DFT results

With LDA, we obtain for ZrHf2Se3S3 in Cm (remark: doubtful: it includes the strain energy of another functional's geometry) a formation enthalpy of -1.5 eV/atom.
With MACE-MPA-0 (machine-learned potential), we obtain for Ge3Mn2PdSc3 in Amm2 (remark: not the ground state) a formation enthalpy of -0.7 eV/atom.
Calculations on Nb3Se4 in P63/m with PET-OMat-S (machine-learned potential) yield a formation enthalpy of -0.9 eV/atom.
Calculations on SeTe5W2 in P1 with PET-OMAD-S (machine-learned potential) (remark: doubtful: it includes the strain energy of another functional's geometry) yield a formation enthalpy of 0.0 eV/atom.
With PBEsol, we obtain for MgLaAg in P-62m a formation enthalpy of -0.3 eV/atom.
With PET-OMat-S (machine-learned potential), we obtain for Co2Fe6Mn3Ni4 in P-1 a formation enthalpy of 0.0 eV/atom.
With LDA, we obtain for SrCdH4F8 in F222 (remark: doubtful: it includes the strain energy of another functional's geometry) a formation enthalpy of -2.5 eV/atom.
With r²SCAN, we obtain for KPtRbTe2 in Imm2 a formation enthalpy of -1.0 eV/atom.
With HSE06, we obtain for MnSe4Sn in P2/m (remark: doubtful: it includes the strain energy of another functional's geometry) a formation enthalpy of -0.4 eV/atom.
Calculations on ZnSiO3 in Pnma with r²SCAN yield a formation enthalpy of -2.3 eV/atom. Measurements on ZnSiO3 (phase not stated) find a formation enthalpy of -2.554 eV/atom (298 K).
With r²SCAN, we obtain for NiRuSn2Ta2 in I-42d a formation enthalpy of -0.3 eV/atom.
Calculations on Ba2O6ScTi in Fm-3m with OFR2 (remark: doubtful) yield a formation enthalpy of -3.1 eV/atom.
With PBEsol, we obtain for La2Pt6Zn in P-3m1 a formation enthalpy of -0.8 eV/atom.
With PBEsol, we obtain for CsCu2Se6Ti2Tl in Pm a formation enthalpy of -0.9 eV/atom.
With r²SCAN+D3(BJ), we obtain for B4S4Se3Te in P1 a formation enthalpy of -0.3 eV/atom.
With LDA, we obtain for Co2Ge4Hf3 in C2/m (remark: doubtful: it includes the strain energy of another functional's geometry) a formation enthalpy of -0.6 eV/atom.